First-principles data

Compound, Symmetry, Case, Theory, Result
monoclinic Ag6W3O8(TeO3)4, C2/c, "point defect v_Te, 8f (0.23, 0.37, 0.65), at equilibrium with the competing phases the host would decompose into", r2SCAN with HSE06 band edges, formation energy with Fermi level at valence band top (charge +1) 3.88 eV; formation energy with Fermi level at valence band top (charge 0) 4.49 eV; formation energy with Fermi level at valence band top (charge -1) 5.15 eV; formation energy with Fermi level at valence band top (charge -3) 7.40 eV; formation energy with Fermi level at valence band top (charge -4) 8.82 eV
Fe1.5Ni0.5B, I4/mcm, configurationally random alloy, r2SCAN, formation energy -0.23 eV per atom